Computed values

* Al4MgO8Zn (space group F-43m): rigid-ion Morse (force field) atomic volume 9.4 A^3/atom
* CdSb2Ta (space group P3m1): RPBE density of states N(E) averaged over approximately E_F ± 0.2 eV 0.885 states/eV per atom, ⟨v_F⟩ 1.632 10⁵ m/s